Calculated properties

YGaN₂ [P3m1] was studied in PBEsol (remark: doubtful), where its static k value equals 14.3.